At the r2SCAN level, Ba6ZnAu (I4/mmm) shows a density of 4.693 g/cm³, a mean distance to the nearest neighbour of 3.642 Å, a lattice constant a of 5.854 Å, a lattice constant c of 22.43 Å and a mean distance from the Zn site to its 8 nearest neighbours of 3.476 Å.
At the PBEsol level, Ta4AuC2As (P-6m2, #187) (+1.6% biaxial strain in the (0001) plane) shows a density of states within about 0.2 eV of the Fermi level of 0.322 states/eV per atom, an energy relative to the unstrained cell of 7.367 meV/atom and a mean in-plane stress, positive in tension of 5.425 GPa.
According to BEEF-vdW, IrCo2Ni2 (P4/n) has a density of states within about 0.4 eV of the Fermi level of 1.355 states/eV per atom, a spin polarisation near the Fermi level of -31.78 % and a largest spin moment on one atom of 1.713 μB.
At the HSE06+D3(BJ) level, C28H30O2S2 (P-1, #2) (at 3 GPa) (remark: doubtful: the cell isn't fully relaxed; without LO-TO splitting) shows a top optical phonon of 3261 cm⁻¹.
According to SevenNet-l3i5 (machine-learned potential), SrCaCuN (Cmcm, #63) has an energy of formation of -0.5 eV per atom.
At the HSE06 level, LaHfSbO6 (P312, #149) (-0.5% biaxial strain in the (11-20) plane) shows an onset of strong absorption (10 per μm) of 6.130 eV, a reflectance at 589 nm of 9.120 %, a refractive index at 589 nm of 1.865, an extinction coefficient at 589 nm of 0.000, a refractive index at 193 nm of 2.359 and an extinction coefficient at 193 nm of 0.259.
At the HSE06 level, MgHfN2 (P3m1, #156) (-1.5% biaxial strain in the (11-20) plane) shows a lattice constant a of 3.220 Å, a lattice constant c of 5.348 Å, a density of 7.887 g/cm³, a mean distance to the nearest neighbour of 2.048 Å, a shortest distance from Mg to its first shell of neighbours of 1.986 Å and a longest distance from Mg to its first shell of neighbours of 2.143 Å.
At the r2SCAN level, WGa12 (Im-3) (remark: doubtful) shows an energy of formation of 0.0 eV per atom.
According to r2SCAN, MgZnMo2N4 (P-3m1) (-2.4% uniaxial strain along [0001]) has a hole mass (harmonic mean over directions) of 0.624 m_e, an energy relative to the unstrained cell of 11.04 meV/atom and a uniaxial stress, positive in tension of -15.07 GPa.
At the MACE-MPA-0 (machine-learned potential) level, CaYCo2Si (Imm2) (remark: doubtful: it relaxed to a cell whose proportions differ from the given one's by over 8%) shows an energy of formation of -0.4 eV per atom.
At the DD-r²SCANH level, ordered BCl1.5I1.5 (P-6, #174) (at 1 GPa) shows a computed band gap of 4.8 eV.
At the PBEsol level, LaMnSiN (P4/nmm, #129) (spins ferromagnetic) shows a net moment of 0.3 μB per atom.